Task: estimate the r2SCAN+rVV10 result for the (100) facet of Ca-Cu compound Ca2Cu (space group Pnma) (terminated by a half-occupied layer of Ca over a half-occupied layer of Ca and Cu).
Answer: WF 2.71 eV

Q: What does r2SCAN meta-GGA give for a random solid solution of Cu2Zn0.25Mg0.75SiSe4 (space group Pmn21)?
A: The average Zn–Se nearest-neighbor distance is 2.49 Å and the average Mg–Se nearest-neighbor distance is 2.59 Å.